crystal	symmetry	system	method	remark	result
Rb2SnO2 (rubidium tin oxide)	P212121, no. 19	(100) slab, 8.8 Å film	HSE06+D3(BJ)	-	calculated lowest direct bandgap 2.341 eV
CInTi2 MAX phase	-	-	PBEsol	-	density of electronic states g(E) within roughly 0.2 eV on either side of the Fermi level 0.306 states/eV per atom
ordered Ge0.8Si0.2	C2/m, no. 12	(100) slab, 17.2 Å film, hydrogen-capped	HSE06@PBE	-	ionization potential 4.76 eV
Ir-Rh-Al compound IrRhAl2	P4/mmm, no. 123	-	PBEsol	-	volume 13.2 Å^3/atom
B2MnMoO6	R-3, no. 148	Ta(Mo), 1 in 4	PBEsol	-	calculated largest eigenvalue gap in the neighborhood of the Fermi level 0.658 eV; calculated energy gap between occupied and unoccupied states 0.000 eV
α-P2W	-	(100) slab, 3.7 Å film	PW91	-	density of electronic states g(E) within roughly 0.2 eV on either side of the Fermi level 0.565 states/eV per atom
HfSSe	P3m1	Cl substituting for S, 1 in 9	PBE+D3(BJ)	-	cell parameter a 3.644 Å; c-axis length 5.960 Å; average of the 3 shortest interatomic distances from the doping site 2.671 Å; volume change per atom -0.075 %
Si2CGe	R3m	neutral Ge-on-Si antisite (site 3 of 4), 32-atom cell	PBE+D3(BJ)	-	density of electronic states g(E) within roughly 0.4 eV on either side of the Fermi level 0.158 states/eV per atom
Si4CGe3	R3m	neutral Si vacancy (site 2 of 4), 32-atom cell, from the pure elements	r2SCAN	-	E_form 1.36 eV
LaY3Al4O12	Im-3m	-	SevenNet-0+D3(BJ) (machine-learned potential)	doubtful: the cell and its end members may not have kept one structure	ΔE_mix vs. Pm-3m LaAlO3 and Pm-3m YAlO3 1.497 meV per atom
BLaNNi	P4/nmm, no. 129	(100) slab, 3.8 Å film	r2SCAN	doubtful: it includes the strain energy of another functional's geometry	E_surf 1.56 J/m^2
Fe2N (iron nitride)	Pbcn, no. 60	(001) slab, 7.1 Å film	PBE	-	mean nearest-neighbor separation 1.873 Å; height difference between the highest and lowest nuclei in the film 5.758 Å; minimum interatomic distance 1.851 Å